Computed values

When a matlockite-type LaOCl(1 0 0) slab (film thickness 8.3 Å) is calculated with PBE, the ionisation energy is 5.86 eV.

When Zr3TiN2 in Amm2 is calculated with PET-OMat-S (machine-learned potential), the softest optical mode frequency at q = 0 (negative if unstable) is 151.4 1/cm.

We ran PBE+D3(BJ) on the point defect Cl(Se) in ordered InSe0.5S0.5 in R3m (with 14.3% chlorine) and found that its unit-cell parameter a is 3.965 angstrom, its lattice constant c is 24.43 angstrom, its average nearest-neighbor distance at the 3-coordinate dopant site is 2.709 angstrom and its relative variation of the volume per atom is 0.497 %.

We ran LDA on the point defect N(B) (site 2 of 4) in ordered W0.5Mo0.5B2 in R3m (on 1 of 16 sublattice sites) and found that its average DOS within approximately ±0.4 eV of the Fermi level is 0.307 states/eV per atom.

We ran SCAN on Sn substituting for Al (site 1 of 7) in Al7P2As5 in R3m (1 in 21) (remark: doubtful: it includes the strain energy of another functional's geometry) and found that its energy of substitution is 2.26 eV.

We ran mBJ on ordered AlTa0.5Nb0.5O4 in Cmmm and found that its electron effective mass m* is 1.22 m₀.

When the point defect Va(Cu)[0] (next to 4 Al and 8 Cu) in Al1 Cu3 in Pmmm (32-site supercell, μ_Al at the Al-rich limit) is calculated with r2SCAN, the E_form is 0.77 eV.

We ran PBE on Zn substituting for Cu in Cs2CuNbSe4 in Fddd (16.7% Zn) and found that its calculated maximum bandgap in the neighbourhood of the Fermi energy is 1.640 eV and its calculated energy gap between occupied and unoccupied states is 0.000 eV.